Computed values

## reaction Mo((CH3)3CN)2(N(CH3)2)2(NH2)* → Mo((CH3)3CN)2(N(CH3)2)2* + NH2* on Mo/N-terminated β-Mo2N(001)
rev-vdW-DF2 results
Mo-N distance in the transition state (breaking bond): 2.87 Å
magnitude of the transition state's imaginary frequency (rigid slab): 210 cm-1
net Bader charge on the adsorbate in the transition state: -1.56 e
zero-point correction to the forward barrier: -0.04 eV